With LAK + Landauer transport, we obtain for Ag at the (11-21)[1-100] symmetric tilt boundary in hexagonal close-packed Ru (substituting for Ru, 1.19 solute atoms per nm²) (remark: the same calculation in r2SCAN missed its lab check on pure metals' clean boundaries; may not be converged) a solute contribution to the specific grain boundary resistance of 0.084 fΩ m², a resistance–area product (RA) of 0.482 fΩ m², an average electron reflection coefficient of 43.0 % and a Landauer–Büttiker conductance per unit area of 0.8936 ×10¹⁵ S/m².
Calculations on interstitial H near the interface of SiO2 on relaxed Si0.25Ge0.75(001) (5.7 Å into the amorphous SiO2 from interface 2, bonded to 1 O at charge +1, bonded to 1 Si at charge -1, Fermi level at the VBM of Si0.25Ge0.75, against H2 molecules) with HSE06 (remark: one site in one model; not checked against measurements) yield a defect formation energy in charge state +1 of 1.55 eV and a defect formation energy in charge state 0 of 2.39 eV.
With optB88-vdW//rev-vdW-DF2, we obtain for oxygen-assisted abstraction Ir(CH2CHCH2)3* + O* → Ir(CH2CHCH2)2(CH2CHCH)* + OH* on Ir(111) precovered with 7.4 O per nm² (1.61 nm² cell) (remark: the same calculation in rev-vdW-DF2 missed its lab check on clean surfaces' barriers; the barrier may be far too high, as the path may not begin at the reactant's lowest pose) an activation energy E_a (reference: reactants adsorbed separately) of 1.47 eV.
Calculations on an interstitial nitrogen atom next to a substitutional bismuth dopant (N_i–Bi_Si) in Si (charge +1, spin 1/2, about Cs symmetry, nucleus: Si with 1 N at 1.73 Å and 3 Si at 2.30 to 2.56 Å, with the most spin) with DD-PBE0 on HSE06 geometries (remark: sensitive to the k-mesh) yield a Voronoi spin population of the atom of 0.290 electrons.
Calculations on a vacuum-separated HfO2 (101) slab containing 8 cation planes and constructed from the tetragonal structure (space group P42/nmc) (indexed on a 3.6 × 3.6 × 5.2 Å cell, with 4 H2O taken up on each face per 45 Å² cell) with one-shot HSE06 on r²SCAN+rVV10 orbitals and geometries (remark: this method missed its lab check; it may have no barrier to the lower form; sensitive to the arrangement of H; only metastable; the k-mesh can miss a band edge) yield an ionisation energy from the bulk band edge (mean of both faces) of 6.40 eV.
Calculations on In diffusion along the coincidence-site-lattice interface between Rh(111) and O-terminated α-quartz SiO2(0001) (matched at 13:4 surface cells, rotated by 13.9°, SiO2 strained by -1.5% and -1.5%) with r2SCAN (remark: this method missed its lab check; an idealized interface) yield an energy barrier for migration along [-101] of the pair formed by In on a Rh site and a Rh vacancy of 2.21 eV and an energy barrier for migration along [1-21] of the pair formed by In on a Rh site and a Rh vacancy of 2.21 eV.
Calculations on an O vacancy near the interface of amorphous HfO2 on amorphous In2O3 (5.4 Å into the amorphous HfO2 from interface 1, at a site bonded to 2 Hf) with HISS (remark: one site in one model; a nearby site is lower; a lower state of another sort isn't counted; not converged with the cell's size; a lower structure may be missing; the same calculation in HSE06 missed its lab check) yield an effective Hubbard correlation energy U of the defect at charge +1 of -0.61 eV.
Calculations on the etch step (*O)3Si(OH) + H2O(g) → (*O)2Si(OH)2 + *OH (H2O breaking the Si-O back bond, with a neighbouring group of the surface as the proton's relay) on amorphous SiO2 with 1.4 free OH per nm² (at the Si that starts bonded to O at 1.62, O at 1.64, O at 1.64 and O at 1.66 Å, whose 1.64 Å bond breaks, 1.45 nm² cell) with RPBE//r²SCAN+rVV10 (remark: r2SCAN+rVV10 missed its lab check on barriers; a higher saddle may lie on the way; one patch of a glass that a learned potential made; one site of one small amorphous model; other bonds change too; the barrier may be largely the molecule's release from another site; the surface is metastable, as it has a lower form) yield an activation energy E_a with respect to the adsorbed reactant state of 2.48 eV, a transition-state energy minus the sum of the isolated reactant energies of 1.92 eV and a reverse activation energy of 1.95 eV.
With HSE06 on r²SCAN geometries, we obtain for an O atom (bonded to 1 In, 1 Ga and 2 Zn; 3.50 Å from the defect) at an O vacancy holding one H (charge +1; as H on metal; the missing O was bonded to 2 In, 1 Ga and 1 Zn; nearest metals In at 2.0 Å, Zn at 2.1 Å, In at 2.4 Å, Ga at 3.0 Å and Ga at 3.3 Å) in amorphous oxide with a metal composition of In:Ga:Zn = 1:3:2 (remark: such values missed their lab check; a learned potential made the glass) a ¹⁷O C_Q of -2.70 MHz.
Calculations on a Ga atom (bonded to 6 O; 2.93 Å from the defect) at interstitial H (charge -1; as H on metal; nearest metals Ga at 1.7 Å, In at 1.9 Å, Ga at 2.9 Å, Ga at 3.0 Å and In at 3.5 Å) in In-Ga-O in the amorphous phase (In:Ga at. ratio 1:1) with r2SCAN (remark: such values missed their lab check; a learned potential made the glass; usually not the lowest form at this charge) yield a ⁷¹Ga C_Q of 14.9 MHz and a η (EFG) of 0.41.
Calculations on Si on Y's site next to a vacancy of O in cubic Y2O3 (space group Ia-3) (charge +1, C1 symmetry, local vibrational mode: the 2nd highest of 3) with r2SCAN yield a fraction of the mode's kinetic energy on an O atom 1.73 Å from the defect's Si (larger fraction of 2 such atoms) of 0.32, a proportion of the vibrational mode's kinetic energy carried by an O neighbour 1.73 Å away from the Si of the defect (lesser share of 2 such neighbours) of 0.27, a proportion of the vibrational mode's kinetic energy localised on the silicon of the defect of 0.20 and an angular deviation from ⟨100⟩ of the motion of the silicon atom in the defect of 4 deg.
Calculations on a Zn atom (bonded to 4 O; 3.81 Å from the defect) at an O vacancy holding one H (charge +1; as H on metal; the missing O was bonded to 1 Ga and 3 Zn; nearest metals Ga at 1.8 Å, Zn at 2.3 Å, Zn at 2.4 Å, Zn at 2.5 Å and Zn at 3.6 Å) in Ga-Zn-O in the amorphous phase (Ga:Zn at. ratio 1:2) with LAK on r²SCAN geometries (remark: such values missed their lab check; a learned potential made the glass) yield a ⁶⁷Zn quadrupolar coupling constant C_Q of 16.1 MHz.
With RPBE//rev-vdW-DF2, we obtain for SiH2I2 adsorbed on the Si-terminated NiSi2(111) surface pre-covered by 15.6 Ni nm⁻² (1.15 nm² cell) (remark: the same calculation in rev-vdW-DF2 missed its lab check on clean surfaces; an adsorbed state may be short-lived; it may split as it lands) an adsorption energy, with more negative values meaning stronger binding of -1.29 eV.
With ωB97M-V/C-PCM//B3LYP-D4, we obtain for the aqueous cleavage of the Ti-N bond of Ti(OH)3-NHTi(OH)3 (a cluster model of the oxidised surface of a nitride of Ti) by two HF (3 further explicit waters, etchant at 1 mol/L, its parts already together, a path on which the metal first binds the new group) (remark: this method missed its lab check; includes the metal's uptake of water; the metal may hold too few waters; forms with a further bridge, which can be much lower, were left out) a G(product complex) − G(separated reactants) at 25 °C of -197.5 kJ/mol.
Calculations on the etch step *OH + *OH → *O + H2O(g) (H2O forming from OH and a neighbouring OH; once the site has reacted with 2 HBr) on (110)-oriented IrO2 with a clean surface (1.20 nm² cell) with RPBE//r²SCAN+rVV10 (remark: not checked against measurements; the initial surface may have a lower form) yield a ΔE_rxn before desorption of the products of 1.37 eV.
With r²SCAN-D4//ωB97X-D3(BJ), we obtain for the gas-phase dissociation La(NHMe)3 → La(NHMe)2 + NHMe (remark: not checked against measurements) a bond strength (BDE, 0 K) of 3.46 eV.
With HSE06 on r²SCAN geometries, we obtain for a Zn atom (bonded to 4 O; 3.43 Å from the defect) at an O vacancy with one H 2.1 Å away (charge -1; as H on metal; the missing O was bonded to 1 In and 3 Zn; the metals nearest to the vacant site are Zn at 1.6 Å, Zn at 1.9 Å, In at 2.0 Å, Zn at 2.7 Å and Zn at 3.3 Å) in amorphous oxide with a metal composition of In:Ga:Zn = 3:1:1 (remark: such values missed their lab check; a learned potential made the glass; it may ionize in a larger cell; metals trap two of the electrons, and in HSE06 such forms are almost never as stable as charge +1) a ⁶⁷Zn quadrupolar coupling constant C_Q of 45.8 MHz.
With r²SCAN on r²SCAN+rVV10 geometries, we obtain for an In atom (in C2H6In; bonded to 2 C, and to 2 N of the surface) of the adsorbed product of the step N-H* + InMe3 → N-InMe2* + CH4 on TiN(111), with a full layer of NH in the places of the next N (coverage 1.08 per nm²) (remark: an idealized termination; the product may have lower forms; the hole is probably overscreened in this small cell) a Bader atomic charge q(In) in the core-hole final state, hole charge counted of 1.66 e and a ΔN_Bader of the adsorbate (core-hole state minus ground state, overestimates charge transfer) of 0.59.
With r2SCAN, we obtain for an interstitial manganese atom (Mn_i) in Zn7MgSe8 (space group F-43m) (an ordered alloy) a shortest Mn–Se bond length, q = +2 of 2.50 angstrom and a shortest Mn–Zn bond length, q = +1 of 2.44 angstrom.
Calculations on an O atom (bonded to 2 In and 1 Ga at 1.87 to 2.11 Å) in amorphous oxide with a metal composition of In:Ga:Zn = 5:1:3 (defect-free, quenched sample 5) with r²SCAN with semicore states (remark: such values missed their lab check; a learned potential made the glass) yield a ¹⁷O C_Q of 5.71 MHz.
Calculations on a phosphorus atom occupying an oxygen lattice site (P_O) in ZnO (net spin 0 μB at charge +5 and 1 μB at charge +4, in a metastable form at charge +5) with DD-r²SCAN (remark: it has rearranged away from the named sites; the same atoms are lower as another defect; one charge is never the lowest (negative U); an unsure charge correction; from an extrapolated curve; such values missed their lab check) yield a reorganization energy in charge state +4, from the optimized geometry of charge state +5 of 1.17 eV and a Huang-Rhys parameter for charge state +4, from the relaxed geometry of charge state +5 of 57.
Calculations on an extra Ag atom in hydrogenated amorphous silicon carbide (SiC:H) with 42% H (charge 0, mean over cells' lowest sites) with r2SCAN (remark: this method missed its lab check; the glass is a bond-switching model) yield a shortest Ag–X distance (X = any atom) of 2.00 angstrom.
With PBEsol on HSE06 geometries, we obtain for a gold atom occupying a tin lattice site (Au_Sn) in rutile SnO2 (charge 0, spin 1/2, about C2h symmetry, nucleus: O with 1 Au at 2.02 Å and 2 Sn at 2.09 Å, 2.02 Å from the atom with the most spin, mean of 2 alike) a ¹⁷O isotropic hyperfine coupling constant of -18.5 MHz, an axial component of the ¹⁷O hyperfine tensor, (A∥ − A_iso)/2 of -3.79 MHz, a nuclear quadrupole coupling constant of ¹⁷O of 9.05 MHz and a Voronoi spin population of the atom of 0.022 electrons.
Calculations on (0001)-oriented wurtzite Ga0.67Sc0.33N between short-circuited (110)-oriented CoAl electrodes (8 cation planes thick, ordered alloy with zigzag chains of the rarer cation, CsCl-type CoAl strained to fit the film, abrupt single-domain model, planes counted from the interface that the polarization points away from) with r²SCAN+rVV10 (remark: not checked against measurements; the electrode is strained by up to 6.6%) yield a plane-resolved DOS at E = E_F in cation plane no. 1 of 0.039 per eV per cation, a plane-resolved DOS at E = E_F in cation plane no. 2 of 0.0038 per eV per cation, a plane-resolved DOS at E = E_F in cation plane no. 3 of 0.00053 per eV per cation, a plane-resolved DOS at E = E_F in cation plane no. 4 of 0.00010 per eV per cation, a plane-resolved DOS at E = E_F in cation plane no. 5 of 0.00019 per eV per cation and a plane-resolved DOS at E = E_F in cation plane no. 6 of 0.0014 per eV per cation.
Calculations on a normal Si–N bond near the interface of Si3N4 with the polar faces of Al0.25Ga0.75N (1.1 Å into the amorphous Si3N4 from interface 2, the N face, (000-1), of Al0.25Ga0.75N against Si3N4, total charge 0, reaction: Si-N + H2O → Si-OH + H-N) with r2SCAN (remark: one path at one site in one model; the bonds that change differ from those named; an end point may not be fully relaxed; may include a change elsewhere in the stack; not checked against measurements) yield an initial-state energy relative to the isolated neutral site and gas-phase H2O of -0.13 eV.
Calculations on one H2 molecule in amorphous WO3 network (at one cell's lowest site, centred 2.89 Å from the nearest atom of the undisturbed glass, closest contact H to O 2.65 Å) with r²SCAN on r²SCAN+rVV10 geometries (remark: not checked against measurements; a learned potential made the glass; its cells are open ones, with large voids) yield a gas insertion energy E_ins (w.r.t. the free gas, negative for binding) of -0.07 eV.
Calculations on Ag migration by the vacancy mechanism in RhAl (space group Pm-3m) (on Rh's site, paired with a vacancy of Rh) with PBEsol on r²SCAN geometries (remark: not checked against measurements; an upper bound; activation energies built on it missed their lab check) yield an activation energy for migration in three dimensions of 3.45 eV and a maximum saddle-point energy of the dopant-moving jumps, with the lowest dopant–vacancy pair as zero of 2.30 eV.
With r2SCAN, we obtain for an In atom (bonded to 5 O; 2.54 Å from the defect) at an O vacancy holding two H (charge +2; as one H on metal and a hydroxyl; the missing O was bonded to 1 In and 3 Zn; nearest metals Zn at 1.9 Å, Zn at 2.0 Å, In at 2.2 Å, Zn at 2.2 Å and Zn at 2.8 Å) in amorphous In-Zn oxide (In:Zn = 1:2) (remark: such values missed their lab check, which had only other elements; a learned potential made the glass) a ¹¹⁵In quadrupole coupling C_Q (eQV_zz/h) of 207 MHz and a η (EFG) of 0.57.
Calculations on acetic acid adsorbed on fluorinated anatase TiO2(001), with 4.7 terminal F per nm² (coverage 0.78 per nm², intact) with ωB97M-V//r²SCAN+rVV10 (remark: not checked against measurements; the real surface's reconstruction is left out) yield an E_ad (negative values indicate attraction to the surface) of -1.38 eV.
Calculations on a manganese atom occupying an aluminum lattice site (Mn_Al) in AlInP2 (space group P-4m2) (with the pure elements as reservoirs) with rev-vdW-DF2 with HSE06 band edges (remark: not checked against measurements) yield a formation energy for E_F in the middle of the band gap of 1.46 eV and an equilibrium charge state for a mid-gap Fermi level of -1 e.
Calculations on the gas-phase dissociative ionization e⁻ + Sb(tBu)Cl2 → Sb(tBu)Cl⁺ + Cl + 2 e⁻ with PBE0-D3(BJ)//ωB97X-D3(BJ) (remark: not checked against measurements) yield a thermodynamic threshold energy at 0 K of 11.07 eV.
Calculations on the reaction Al-O + HBr → Al-Br + H-O of one molecule with one Al-O bond in amorphous Al3O3N network (at one 1.74 Å bond picked for a low transition state, with the attacked Al bonded to 2 O and 2 N, and the leaving O to 3 Al at angles of 90° and 124° to the bond) with r²SCAN+rVV10 (remark: a learned potential made the glass; the molecule falls apart with no barrier; the attacked bond doesn't fully break) yield a calculated band gap E_g of the simulation cell (Γ point, product) of 3.67 eV.